Simulation summary

K2PdC2 in P-3m1 by r2SCAN with spin-orbit coupling -> Rashba contribution to the spin texture at the conduction band edge (r2SCAN) 0.00 %, valence-band-edge valley splitting calculated with r²SCAN 0.000 meV
CuIn3P2Te2 in P-4m2 by r2SCAN with spin-orbit coupling -> Rashba contribution to the spin texture at the conduction band edge (r2SCAN) 0.00 %, r²SCAN single-axis weight of the spin polarisation at the bottom of the conduction band 50 %, overall uniaxial spin fraction at the conduction band minimum in r²SCAN 50 %, valence-band-edge valley splitting calculated with r²SCAN 0.000 meV
gold scandium sulfide AuScS2 in R-3m by r2SCAN with spin-orbit coupling -> Rashba contribution to the spin texture at the conduction band edge (r2SCAN) 0.00 %, valence-band-edge valley splitting calculated with r²SCAN 0.000 meV